[r2SCAN] ErNiRh2B in P4/mmm: modulus of elasticity in shear = 87 GPa, E = 226 GPa
[r2SCAN+rVV10] Si2Se3 in Pnma: modulus of elasticity in shear = 17 GPa, E = 42 GPa
[r2SCAN] Se4 Si1 Y5 in I4/m, No. 87: modulus of elasticity in shear = 48 GPa, E = 119 GPa
[r2SCAN] Ba1 Ca1 Mg1 in I4mm, No. 107: modulus of elasticity in shear = 10 GPa, E = 25 GPa
[r2SCAN] TaO in Pm-3m: modulus of elasticity in shear = 180 GPa, E = 446 GPa
[r2SCAN+U] NiGeTeO6 in P-31c: modulus of elasticity in shear = 82 GPa, E = 211 GPa
[r2SCAN+U] F2 Mn1 Ni1 O2 in Cmmm, No. 65: modulus of elasticity in shear = 75 GPa, E = 198 GPa
[r2SCAN] Ti5O2 in C2/m: modulus of elasticity in shear = 100 GPa, E = 254 GPa
[r2SCAN+rVV10] Nb6 O29 Sr14 in P1, No. 1: modulus of elasticity in shear = 44 GPa, E = 115 GPa
[r2SCAN] Hf1 Sb1 Sc1 in P4/nmm, No. 129: modulus of elasticity in shear = 41 GPa, E = 108 GPa
[r2SCAN] Ca1 Mg8 in I4/mmm, No. 139: modulus of elasticity in shear = 15 GPa, E = 40 GPa
[r2SCAN] Ta1 V1 W1 in P4/nmm, No. 129: modulus of elasticity in shear = 50 GPa, E = 139 GPa
[r2SCAN+rVV10] La2 Si2 Tm1 in P4/mbm, No. 127: modulus of elasticity in shear = 48 GPa, E = 117 GPa
[r2SCAN+U] beta-ZnMoO₄: modulus of elasticity in shear = 40 GPa, E = 110 GPa
[r2SCAN] Hf3 N8 Sc5 in R3̄m, No. 166: modulus of elasticity in shear = 184 GPa, E = 439 GPa
[r2SCAN+rVV10] Ag1 Cd2 In1 Se4 in Cm, No. 8: modulus of elasticity in shear = 13 GPa, E = 36 GPa
[r2SCAN+rVV10] CuAlSiSe4 in I-4: modulus of elasticity in shear = 27 GPa, E = 69 GPa
[r2SCAN+rVV10] pyrite-type MgTe2 in Pa-3: modulus of elasticity in shear = 26 GPa, E = 66 GPa
[r2SCAN+rVV10] Ac3 Na1 Se4 in Cmmm, No. 65: modulus of elasticity in shear = 28 GPa, E = 72 GPa
[r2SCAN+rVV10] Ba2 Bi2 O5 in P2₁/c, No. 14: modulus of elasticity in shear = 27 GPa, E = 69 GPa
[r2SCAN+rVV10] Sc2 Si1 Te4 in C2/m, No. 12: modulus of elasticity in shear = 26 GPa, E = 64 GPa
[PBEsol] Ge1 Y2 in P6̄2m, No. 189: modulus of elasticity in shear = 38 GPa, E = 96 GPa
[r2SCAN+rVV10] Hf1 La3 O1 in Pm3̄m, No. 221: modulus of elasticity in shear = 34 GPa, E = 89 GPa
[r2SCAN] C2 Cr1 Sc1 in P6₃/mmc, No. 194: modulus of elasticity in shear = 140 GPa, E = 338 GPa